Calculated properties

formula	symmetry	method	remark	result
CsAcSe2	P63/mmc, No. 194	DFT-PBEsol	-	G_VRH 16.87 GPa; Young's modulus (Voigt–Reuss–Hill average) 42.98 GPa; elastic stiffness constant C11 56.30 GPa; elastic stiffness constant C12 22.02 GPa; elastic stiffness constant C13 19.75 GPa
CuSn2Sb	R-3m, No. 166	DFT-PBEsol	-	lowest zone-center optical phonon frequency (negative if imaginary) 68.06 cm-1
Ag2CuSbS4	I-42m, No. 121	r2SCAN+SOC	-	cell volume per atom 22.4 A^3/atom
Mg2ZnSn3O6	Fmm2	DFT-HSE06	doubtful: it includes the strain energy of another functional's geometry	mixing enthalpy with respect to I4mm MgSnO2 and I4mm ZnSnO2 5.493 meV atom⁻¹
VTi2Se4Te2	C2/m, No. 12	r2SCAN+rVV10	-	avg. NN distance at the Ti site (6 neighbors) 2.613 Å
W2Cr3Si	Amm2	MACE-MPA-0 (machine-learned potential)	-	cell volume per atom 13.2 A^3/atom
Hf5VPd4	Cmmm, No. 65	BLYP	doubtful: it includes the strain energy of another functional's geometry	mixing enthalpy with respect to I4/mmm V3Pd2 and I4/mmm Hf3Pd2 -0.735 meV atom⁻¹
Mg3HfZr2Ir3In3	Imm2, No. 44	MACE-MPA-0+D3(BJ) (machine-learned potential)	-	G_VRH 61.90 GPa; Young's modulus (Voigt–Reuss–Hill average) 164.8 GPa; maximum zone-centre vibrational frequency of the computational cell 325.6 cm-1; mixing enthalpy with respect to F-43m MgZrIrIn and F-43m MgHfIrIn -1.649 meV atom⁻¹; Poisson's ratio (Hill) 0.331; aggregate compressional wave velocity V_P 4.792 km s⁻¹
Mg4RhAu	P4/mmm, No. 123	DFT-PBEsol	without LO-TO splitting	maximum zone-center phonon frequency (no LO-TO splitting) 343 cm-1
Ge2N2S	I4/mmm, No. 139	WC	-	cell volume per atom 16.5 A^3/atom
Li2BaHfO4	I-42m, No. 121	PBEsol+U	-	cell volume per atom 13.7 A^3/atom
Ti4LiAg	P4/mmm, No. 123	PBEsol+DMFT	-	highest long-lived on-site d-electron moment in the paramagnetic (PM) phase 0.136 μB; max. instantaneous d moment 1.696 μB; quasiparticle mass enhancement factor m*/m_b 1.168